r²SCAN run on α-quartz SiO2, V_Si–H_i complex, μ_tot(q = -2) = 1 μB, μ_tot(q = -3) = 0 μB, q = -2 in a metastable atomic configuration (remark: one charge is never the lowest (negative U); an unsure charge correction; such values missed their lab check) finished: relaxation energy (charge -2, from the geometry of charge -3) = 0.80 eV, Huang Rhys factor (charge -2, from the geometry of charge -3) = 17, effective phonon energy (charge -2, along the -2/-3 configuration coordinate) = 33 meV, relaxation energy (charge -3, from the geometry of charge -2) = 1.03 eV, Huang Rhys factor (charge -3, from the geometry of charge -2) = 20, effective phonon energy (charge -3, along the -2/-3 configuration coordinate) = 41 meV
BEEF-vdW on rescaled rev-vdW-DF2 geometries run on substitutional Si at the Ni site 1.4 Å below the Al-terminated NiAl(100) surface (remark: the same calculation in rev-vdW-DF2 missed its lab check on pure metals; metastable, as the impurity lies over 1 eV lower away from the site) finished: segregation energy (from the like site 4.3 Å deep, negative if this site is favored) = -0.32 eV
r2SCAN+rVV10 run on bare Mo(110) surface, band of the in-plane vibration of H bonded to three Mo (the 2nd highest in wavenumber of 3 such; 3 modes per cell) at the reacting site after the step SiH2* → SiH* + H* (earlier: SiH4 dissociates at its bond to H, then the fragment gives H to the face), lateral cell size 1.1 nm² (remark: such values missed their lab check in r2SCAN+rVV10; the product may have lower forms) finished: harmonic wavenumber (intensity-weighted mean) = 851 cm-1, harmonic wavenumber with D in place of H = 602 cm-1
HSE run on non-crystalline HfO2 layer over a non-crystalline InGaZn4O7 underlayer, Hf atom (bonded to 5 O at 1.96 to 2.32 Å and 1 N at 2.31 Å; bonded to the added N; 0.5 Å into the amorphous HfO2 from the interface) at an O vacancy with added N (charge +2; spin moment 1 μB; 0.6 Å into the amorphous HfO2 from the interface) in a stack (remark: one small model of the interface; includes a wider rearrangement of the stack) finished: intrinsic-atomic-orbital (IAO) charge of Hf (ground state) = 1.47 e
LAK on r2SCAN geometries run on a-GaZnO (Ga:Zn = 2:1), Ga atom (bonded to 4 O at 1.83 to 1.89 Å), no defects, quench #4 (remark: such values missed their lab check; a learned potential made the glass) finished: quadrupole coupling C_Q of ⁷¹Ga = 18.2 MHz
r²SCAN run on a-GaZnO (Ga:Zn = 1:2), O atom (of a hydroxyl; neighbours Zn at 2.05 Å (which has 4 O), Ga at 2.19 Å (5 O), Zn at 2.19 Å (5 O); H at 0.968 Å; 0.97 Å from the defect) at interstitial H (charge -1; as a hydroxyl; nearest metals Zn at 2.5 Å, Zn at 2.6 Å, Ga at 2.7 Å, Zn at 2.7 Å and Ga at 2.7 Å) (remark: not checked against measurements; a learned potential made the glass; metals trap two of the electrons, and in HSE06 such forms are almost never as stable as charge +1; includes a lasting rearrangement of the glass; without the cell's charged background, about 0.2 eV higher per unit of positive charge; with the core hole its sign may differ) finished: initial-state O 1s binding-energy shift (relative to its element's mean in the defect-free film) = 0.67 eV, initial-state O 1s binding-energy shift (relative to the same atom without the defect) = 0.80 eV
harmonic transition-state theory on RPBE//rev-vdW-DF2 run on surface reaction AlClF2* → AlClF* + F* on aluminum-terminated D023-ZrAl3(110) finished: log10 of the forward rate constant in s⁻¹ (200 °C) = 8.5, log10 of the forward rate constant in s⁻¹ (300 °C) = 9.3, log10 of the forward rate constant in s⁻¹ (400 °C) = 9.9, log10 of the backward rate constant in s⁻¹ (300 °C, per site at unit coverages) = 10.9, log10 of the reaction probability per collision from the gas (300 °C) = 0.0
r2SCAN+rVV10//rev-vdW-DF2 run on sublimation 1/2 Al2(C6H14NO)2(Me)4(s) → AlC8H20NO(g) (C6H14NO has SMILES CC(C)N([O-])C(C)C), crystal of discrete molecules packed in P-1, 1 f.u. in the primitive cell (remark: the same calculation in rev-vdW-DF2 missed its lab check on differences between like compounds) finished: static sublimation energy (no vibrations) = 155.3 kJ/mol, sublimation enthalpy at 298 K = 150.3 kJ/mol
r²SCAN run on tetragonal BaTiO3 in P4mm, Gd_Ti center (remark: the perfect host is probably unstable at 0 K) finished: distance from the Gd atom to its nearest neighbour, O (charge +1) = 2.17 Å, displacement of the Gd atom from the lattice site (charge +1) = 0.10 Å, distance from the Gd atom to its nearest neighbour, O (charge 0) = 2.17 Å, displacement of the Gd atom from the lattice site (charge 0) = 0.08 Å, distance from the Gd atom to its nearest neighbour, O (charge -1) = 2.18 Å, displacement of the Gd atom from the lattice site (charge -1) = 0.09 Å
RPBE ΔSCF on r2SCAN+rVV10 geometries run on pristine Ir(111), N atom (in C2CoNO3; bonded to O and Co, and to Ir of the surface) of reacted Co(CO)3(NO) (split into C2CoNO3 (on Ir) and CO (on Ir)), surface coverage 0.98 nm⁻² (remark: its lab check passed, but had no case like this; other products may be lower) finished: core-level N 1s binding energy (from the Fermi level, calibrated to one measured line) = 400.18 eV
RPBE-D3//r2SCAN+rVV10 run on N2O/GaAs(110) adsorption system with a bare substrate, adsorbed without dissociation, 0.74/nm² (remark: the same calculation in r2SCAN+rVV10 missed its lab check; at best metastable, as a reacted form is lower in r2SCAN+rVV10) finished: adsorption energy (negative if bound) = -0.17 eV
r2SCAN with semicore states run on a-InZnO (In:Zn = 2:1), Zn atom (bonded to 4 O at 1.94 to 2.18 Å), no defects, quench #6 (remark: such values missed their lab check; a learned potential made the glass) finished: quadrupole coupling C_Q of ⁶⁷Zn = 29.3 MHz
r²SCAN run on a-InGaO (In:Ga = 3:1), Ga atom (with a share of the trapped electrons; neighbours O at 1.84, 1.85 and 2.01 Å; nearest metal In at 2.68 Å; 1.64 Å from the defect) at an O vacancy (charge 0; the missing O was bonded to 2 In and 1 Ga; nearest metals In at 1.6 Å, Ga at 1.6 Å, In at 2.3 Å, In at 3.2 Å and Ga at 3.5 Å) (remark: a learned potential made the glass) finished: gain of s electrons in the atom's sphere (relative to the same atom without the defect) = 0.08
RPBE on r2SCAN geometries run on Nb4N3 in I4/mmm, Mg_i center (remark: not checked against measurements) finished: solution energy (against bulk Mg) = 6.63 eV
HISS run on β-Ga2O3 in C2/m, Al on Ga's site next to a vacancy of O, on the O site with 3 Ga neighbours at a mean 1.91 Å and the Ga site with 6 O neighbours at a mean 2.00 Å, net spin 1 μB at charge +1 and 0 μB at charge 0, in a metastable form at charge 0 (remark: one charge is never the lowest (negative U); the pair isn't bound at some charges; one vibration describes it poorly; the host also self-traps holes; such barriers missed their lab check, and real ones can be far lower) finished: classical capture barrier from the configuration-coordinate curves (hole capture at charge 0) = 0.42 eV, Marcus capture barrier (hole capture at charge 0) = 0.39 eV
HSE run on hexagonal La2O3 in P-3m1, Y_La–V_O complex, charge +1, spin 1/2, on the O site with 6 La at a mean 2.73 Å, about Cs symmetry, nucleus: La with 7 O at 2.35 to 2.75 Å, 3.82 Å from the atom with the most spin (remark: the isotropic part lacks core polarization) finished: principal ¹³⁹La hyperfine value (smallest in size) = 10.4 MHz, principal ¹³⁹La hyperfine value (middle in size) = 10.5 MHz, principal ¹³⁹La hyperfine value (largest in size) = 10.9 MHz
optB88-vdW//rev-vdW-DF2 run on the reaction MoF6* → MoF5* + F* on Si-terminated tetragonal MoSi2(112) precovered with 3.2 N(CH3)2 per nm², 1.24 nm² cell (remark: the same calculation in rev-vdW-DF2 missed its lab check on clean surfaces' barriers; any barrier to entering the layer is left out; the saddle is mainly another motion than the bond's breaking) finished: energy of the transition state relative to the gas-phase reactant = -2.34 eV
PBEsol on r2SCAN geometries run on bare W(100) surface, one impact of a neutral 25 eV He atom, impacting along the normal, in-plane distances 0.81 Å from the uppermost W and 1.67 Å from an W 1.5 Å below the top, at 0 K (remark: not checked against measurements; one trajectory, not a mean; too near zero to tell its sign) finished: lasting energy change (of the relaxed slab and whatever left it, at rest, over the untouched slab and the free projectile) = -0.11 eV
r2SCAN on HSE06 geometries run on corundum (Al2O3), Rh_Al center, charge +2, spin 1, about C1 symmetry, nucleus: O with 3 Al at 1.88 to 2.03 Å and 1 Rh at 1.94 Å, 1.94 Å from the atom with the most spin (remark: in a test radical the isotropic part was over 25% off the all-electron value) finished: isotropic ¹⁷O hyperfine coupling a = -6.71 MHz, axial ¹⁷O hyperfine coupling b (A∥ = a + 2b) = -7.75 MHz
HSE06 on r2SCAN geometries run on a-InGaZnO (In:Ga:Zn = 1:4:1), Zn atom (bonded to 4 O; 3.63 Å from the defect) at interstitial H (charge -1; as H on metal; nearest metals Zn at 1.7 Å, In at 1.8 Å, Ga at 2.8 Å, Ga at 2.9 Å and Ga at 3.4 Å) (remark: such values missed their lab check; a learned potential made the glass; usually not the lowest form at this charge) finished: quadrupole coupling C_Q of ⁶⁷Zn = -19.1 MHz
DD-PBE0 on HSE06 geometries run on AlN, Ti_Al center, charge -1, spin 1, about C3v symmetry, nucleus: Al with 4 N at 1.84 to 1.92 Å, 3.22 Å from the atom with the most spin, mean of 3 alike (remark: the isotropic part lacks core polarization) finished: isotropic ²⁷Al hyperfine coupling a = 2.57 MHz, axial ²⁷Al hyperfine coupling b (A∥ = a + 2b) = -0.30 MHz
DD-RSH-CAM run on ordered In0.25Al0.75P in P-43m, Sb_Al center, alloy with ordered site occupancies finished: highest stable charge = 2 e, lowest stable charge = -1 e
GGA-PBEsol run on diffusion of the interstitial N along the coincidence interface of NiAl(110) with Ta-terminated WC-type TaN(0001), 13:20 heterointerface supercell, azimuthal angle 16.1°, misfit strain of 1.5% and -0.6% accommodated in TaN (remark: the same calculation in r2SCAN missed its lab check; an idealized interface) finished: migration barrier (along [001]) = 1.91 eV, migration barrier (along [1-10]) = 1.91 eV, migration barrier in the easiest direction minus the bulk's = 1.40 eV, migration barrier in the easiest direction minus the bulk's, plus the segregation energy = -1.39 eV
r²SCAN run on TaN in Fm-3m, unsupported 1.1-nm-thick nanosheet with (100) faces, made, 5-layer slab (remark: this method missed its lab check on elements' work functions) finished: work function = 2.84 eV
transition-state theory on RPBE with PBEsol's prefactor run on a single Zr adatom at a B step (with a triangular microfacet) of Hf(0001) (remark: the same calculation in r2SCAN+rVV10 missed its lab check on barriers) finished: rate per path of hopping along the step's foot (25 °C) = 5.9e+10 s⁻¹
r2SCAN+rVV10 run on bare Cu(111) surface, band of the symmetric Cu-O stretch of O bonded to three Cu (mixed with the antisymmetric Ru-O stretch of O bonded to three Cu and Ru; one mode per cell) at the reacting site after the step RuO4 → RuO3* + O*, lateral cell size 0.9 nm² (remark: such values missed their lab check in r2SCAN+rVV10; the product may have lower forms) finished: harmonic wavenumber = 533 cm-1
r2SCAN on HSE06 geometries run on monoclinic HfO2 in P2_1/c, Nb_Hf–V_O complex, charge -2, spin 1/2, on the O site with 4 Hf at a mean 2.20 Å, about C1 symmetry, nucleus: Hf with 6 O at 2.01 to 2.31 Å, 3.1 Å from the atom with the most spin (remark: hardly checked against measurements for such a metal; the isotropic part lacks core polarization) finished: isotropic ¹⁷⁷Hf hyperfine coupling a = -18.9 MHz, axial ¹⁷⁷Hf hyperfine coupling b (A∥ = a + 2b) = 0.59 MHz
r2SCAN on r2SCAN+rVV10 geometries run on 2H-MoSe2 (P63/mmc) with P on 1% of the Se sites (3.2×10²⁰ cm⁻³), bulk layered crystal, periodic array of neutral dopants, at the undoped r2SCAN+rVV10 lattice, no spin-orbit coupling (remark: the same calculation in HSE06 missed its lab check; the mass is rough, as the band is strongly mixed) finished: optical effective mass of the holes = 1.08 m_e, unscreened plasma energy = 0.643 eV
HSE06 on r2SCAN+rVV10 geometries run on Al/W co-substituted Pca2₁ ZrO2 (Al on 6.25% of cation sites, W on 3.12% of cation sites), stress-free, single Zr29Al2WO64 special quasirandom structure, lowest-barrier path found without constraints for polarization reversal in 32 formula units finished: calculated band gap (at the transition state) = 4.2 eV
r²SCAN run on C in Fd-3m, Sn dopant at an C lattice site, 1/2⟨110⟩{001} Lomer edge dislocation,, Burgers vector 1/2⟨110⟩, line along ⟨110⟩, glide plane (001), core structure: 5/7 ring, one defect per 10.1 Å of line (remark: the crystal between the cell's cores is strongly sheared) finished: distance from Sn to its nearest atom (at the core, charge 0) = 1.99 Å, Löwdin charge of Sn (at the core, charge 0) = 1.22 e, distance of its best site from the core's centre (charge 0) = 1.3 Å, excess Voronoi volume of its best site in the clean core (charge 0) = 29.4 %
HISS run on two-Hf-backed O dangling-bond trap near the amorphous HfO2/single-layer MoS2 interface, distance from interface 2 into the amorphous HfO2: 1.2 Å (remark: one site in one model; the defect moves or rebonds away from this site; the same calculation in HSE06 missed its lab check) finished: transition level above valence band of monolayer MoS2 (+1/-1) = 0.66 eV
r2SCAN+rVV10 run on a shorted capacitor of tetragonal (P4mm) PbZr0.5Ti0.5O3 (001) between Ir-ended IrAl(001) electrodes, 16 cation planes thick, ending in (Zr,Ti)O2 below and PbO above, ordered alloy, CsCl-type IrAl strained to fit the film, abrupt single-domain model, polarized away from the top interface, planes counted from the interface that the polarization points away from (remark: not checked against measurements; the electrode is strained by up to 5.7%) finished: mean cation Bader charge in cation plane 13 = 1.40 e, mean cation Bader charge in cation plane 14 = 2.46 e, mean cation Bader charge in cation plane 15 = 1.40 e, mean cation Bader charge in cation plane 16 = 2.17 e